Calculated properties

With HSE06, we obtain for VSe (space group P63/mmc) (remark: with a line 85% as strong at 212 cm⁻¹) a wavenumber of the most intense infrared band calculated with HSE06 of 260 cm-1.
Calculations on Cu2ZnNiO4 (space group P4122) with HSE06 yield a wavenumber of the most intense infrared band calculated with HSE06 of 432 cm-1, a HSE06 IIR of the most intense line of 3021 km/mol per formula unit, a HSE06 total integrated infrared absorption intensity per unit volume of 57.30 km/mol per Å³, a fraction of the total IR intensity in the strongest line (HSE06) of 68 % and a highest Γ-point phonon frequency without LO–TO splitting (HSE06) of 600 cm-1.
With HSE06, we obtain for Ga3AlP4 (space group I-42m) (remark: with a line 83% as strong at 357 cm⁻¹) a wavenumber of the most intense infrared band calculated with HSE06 of 431 cm-1.
Calculations on KAg2SbS4 (space group I-42m) with HSE06 (remark: with a line 89% as strong at 215 cm⁻¹) yield a wavenumber of the most intense infrared band calculated with HSE06 of 383 cm-1.
With HSE06, we obtain for RbPrZnS3 (space group Pnma) (remark: with a line 88% as strong at 202 cm⁻¹) a wavenumber of the most intense infrared band calculated with HSE06 of 187 cm-1.
With HSE06, we obtain for Ag2MgGeS4 (space group Pc) (remark: with a line 97% as strong at 338 cm⁻¹) a wavenumber of the most intense infrared band calculated with HSE06 of 393 cm-1.
Calculations on Be3I4Br2 (space group I-42d) with HSE06+D3 (remark: with a line 97% as strong at 387 cm⁻¹) yield a wavenumber of the most intense infrared band calculated with HSE06 of 428 cm-1.